{"formula": "decomposition of surface-bound CH3CH(CH3)OH to surface-bound CH3CH(CH3)O and H on Rh(111) with 9.9 coadsorbed F atoms per nm²", "case": "in-plane cell area 1.01 nm²", "xc": "optB88-vdW//rev-vdW-DF2", "remark": "the same calculation in rev-vdW-DF2 missed its lab check on clean surfaces' barriers; any barrier to entering the layer is left out", "energy of the transition state relative to the gas-phase reactant [eV]": 0.08}
{"formula": "reaction Ir(EtCp)(cod)* → Ir(cod)* + (EtCp)* on Ir(111) precovered with 3.7 CO per nm²", "case": "1.61 nm² cell, cod: 1,5-cyclooctadiene", "xc": "r2SCAN+rVV10//rev-vdW-DF2", "remark": "the same calculation in rev-vdW-DF2 missed its lab check on clean surfaces' barriers; the barrier may be too high, as the path starts above the reactants' lowest state; any barrier to entering the layer is left out; DFT didn't follow the whole path", "energy of the transition state relative to the gas-phase reactant [eV]": -0.58}
{"formula": "transfer of an H atom from adsorbed Mo((CH3)3CN)2(N(CH3)2)2 to the Mo(110) surface, giving Mo(CH3C(CH2)(CH3)N)((CH3)3CN)(N(CH3)2)2* + H*, with 14.3 Al atoms per nm² already adsorbed", "case": "in-plane cell area 1.75 nm²", "xc": "RPBE//rev-vdW-DF2", "energy of the transition state relative to the gas-phase reactant [eV]": 2.42, "energy of the transition state less that on the clean surface, both relative to the gas [eV]": 1.91}
{"formula": "reaction Ru(PhEt)(chd)* → Ru(chd)* + PhEt* on Ru(10-15) precovered with 5.9 CO per nm²", "case": "1.69 nm² cell, PhEt: ethylbenzene, chd: 1,3-cyclohexadiene", "xc": "RPBE//rev-vdW-DF2", "energy of the transition state relative to the gas-phase reactant [eV]": 0.56}
{"formula": "the reaction Al(Me-amd)I2* → AlI2* + Me-amd* on Al-terminated NiAl(100)", "case": "Me-amd: N,N'-dimethylacetamidinate", "xc": "r2SCAN+rVV10//rev-vdW-DF2", "remark": "the same calculation in rev-vdW-DF2 missed its lab check; the surface itself rearranges; only an estimate, as no saddle converged; further bonds break past the saddle", "energy of the transition state relative to the gas-phase reactant [eV]": -2.66}
{"formula": "reaction Ru(C6H6)(chd)* → Ru(chd)* + C6H6* on Al/Ru-terminated RuAl(110)", "case": "chd: 1,3-cyclohexadiene", "xc": "RPBE//rev-vdW-DF2", "remark": "the path may rise further; only an estimate, as no saddle converged", "energy of the transition state relative to the gas-phase reactant [eV]": 2.21}